Benchmark for Li(NH3)BH4 (Pnma)

Density
- calculated, r2SCAN+rVV10: 0.74 g/cm³
- lab: 0.673 g/cm³ (powder)